F-43m BeTe (110)/P42/mnm GeO2 (110) interface by r²SCAN+rVV10 -> W_sep 0.570 J/m², shortest distance across the interface 1.56 Å, interface dipole Δ -0.407 eV
I4/mmm In(001) on P63/mmc ZrNi3(10-11), fit 4 by r²SCAN+rVV10 -> W_sep 3.31 J/m², shortest distance across the interface 2.49 Å, V_CPD -0.574 eV
film of Fm-3m Au (111) on Fm-3m Cs2ZrCl6 (111) by r²SCAN+rVV10 with HSE06 band edges (remark: this method failed a lab check: a barrier's change between two metals on one substrate) -> φ_Bn 1.70 eV, φ_Bp 3.22 eV
I41/a BaWO4 (001)/Fd-3m Si (100) interface by r²SCAN+rVV10 -> W_sep 0.970 J/m², shortest distance across the interface 1.76 Å, interface dipole Δ -1.75 eV
Pm-3m BaZrO3(110) on I-42d CuInSe2(110) by r²SCAN+rVV10 -> W_sep 1.02 J/m², shortest distance across the interface 2.06 Å, interface dipole Δ -0.885 eV
Pm-3m AuZn (111)/R-3m Bi2Te3 (0001) interface by r²SCAN+rVV10 (remark: this method failed a lab check: work of separation) -> W_sep 0.778 J/m²
film of I4/mmm WSi2 (001) on Pmn21 Cu2HgSiSe4 (010) by r²SCAN+rVV10 with HSE06 band edges (remark: this method failed a lab check: a barrier's change between two metals on one substrate) -> φ_Bn 0.0292 eV, φ_Bp 1.01 eV
InP/In0.6875Ga0.3125As0.375P0.625 grown on InP(001) by HSE06 + spin-orbit coupling -> conduction-band offset (In0.6875Ga0.3125As0.375P0.625 minus InP) -0.119 eV, valence-band offset (InP minus In0.6875Ga0.3125As0.375P0.625) -0.228 eV, computed E_g(InP) 1.38 eV, computed E_g(In0.6875Ga0.3125As0.375P0.625) 1.04 eV
Fm-3m NaCl (100)/P-4m2 Ga2AsP (001) [zincblende (100)] interface by r²SCAN+rVV10 -> W_sep 0.456 J/m², shortest distance across the interface 2.91 Å, interface dipole Δ -1.19 eV
Im-3m Nb (110)/P21/c Pb2O3 (100) interface by r²SCAN+rVV10 (remark: this method failed a lab check: work of separation) -> W_sep 3.66 J/m²
P63/mmc Mg(0001) on Pnma CaSnO3(001), fit 3 by r²SCAN+rVV10 with HSE06 band edges (remark: this method failed a lab check: a barrier's change between two metals on one substrate) -> φ_Bn -0.157 eV, φ_Bp 4.37 eV
Ta (110)/ML WS2 contact by r²SCAN+rVV10 -> energy per unit area to separate the interface into unrelaxed slabs 1.65 J/m², vertical distance between the monolayer and the surface 2.41 Å, WF of the contact 4.92 eV, vacuum level change (sheet-covered minus bare surface) -0.289 eV